{"formula": "ZrMoN2", "sg": "P-6m2", "case": "under an applied pressure of 7.5 GPa", "xc": "PBE", "density of states within about 0.2 eV of the Fermi level [states/eV per atom]": 0.521, "mean Fermi velocity [10⁵ m/s]": 2.686}
{"formula": "Fe3PdN", "sg": "Pm-3m", "xc": "LDA", "magnetic moment [μB/atom]": 1.57}